Computed values

When the (010) surface of Ge2SiN4 (P21/m) (6.0 Å film) is calculated with DFT (PBEsol), the ionization energy is 6.3 eV.

We ran DFT (PBE) on a (11-20)-oriented surface of ordered PbSe<sub>0.5</sub>Te<sub>0.5</sub> (R-3m) (4.5 Å film) and found that its ionization energy is 4.8 eV.

When a (11-20)-oriented surface of ordered Ga<sub>0.5</sub>Al<sub>0.5</sub>N (P3m1) (9.5 Å film) is calculated with DFT (PBE), the ionization energy is 5.8 eV.

When a slab model of the (001) surface of CdO (about 12 Å thick, with Mg for the outermost Cd) is calculated with DFT (PBEsol), the ionization energy is 4.9 eV.

When a (1 1 0)-oriented surface of YScN<sub>2</sub> (P4/mmm) (7.1 Å film) is calculated with DFT (PBE), the ionization energy is 3.1 eV.

When the (11-20) surface of InGaAlSb3 (P3m1) (4.4 Å film) is calculated with HSE06 hybrid DFT, the ionization energy is 5.3 eV.

We ran PBE+SOC on a sheet of CdAsO3 and found that its ionization energy is 7.3 eV.

We ran PBE+D3(BJ) on an isolated sheet of Sn<sub>3</sub>ZnO<sub>4</sub> (Pmm2) (1 layer) (remark: doubtful) and found that its ionization energy is 4.9 eV.